Calculated properties

## Co4InSn2Sb (I4/mmm), at the lattice parameters of Ag4InSn2Sb
DFT (LDA) results
density of states within about 0.2 eV of the Fermi level: 2.145 states/eV per atom
spin polarisation near the Fermi level: -63.20 %
largest spin moment on one atom: 1.132 μB

## Ru3Ir2Ni2 (R-3m)
DFT (LDA) results
density of states within about 0.2 eV of the Fermi level: 1.286 states/eV per atom

## TaW6Al (R-3m)
MS1 results
density of states within about 0.2 eV of the Fermi level: 0.595 states/eV per atom

## MnPtNi4 (Cmmm)
DFT (r2SCAN) results
density of states within about 0.2 eV of the Fermi level: 0.714 states/eV per atom
spin polarisation near the Fermi level: -50.17 %
largest spin moment on one atom: 3.794 μB

## Mn (P63/mmc)
DFT (r2SCAN) results
density of states within about 0.2 eV of the Fermi level: 1.240 states/eV per atom

## Ba2IrO4 (I4/mmm), (001) in-plane biaxial strain of +2%, no out-of-plane cell relaxation
rev-vdW-DF2 results
density of states within about 0.2 eV of the Fermi level: 0.610 states/eV per atom
energy relative to the unstrained cell: 11.59 meV/atom
mean in-plane stress, positive in tension: 5.459 GPa

## Ta3Ti2W3 (Immm), -0.8% [001] uniaxial strain
BLYP results
density of states within about 0.2 eV of the Fermi level: 1.086 states/eV per atom

## V2Pt3Zn (P4/mmm)
rMS-RPBEl results
density of states within about 0.2 eV of the Fermi level: 0.562 states/eV per atom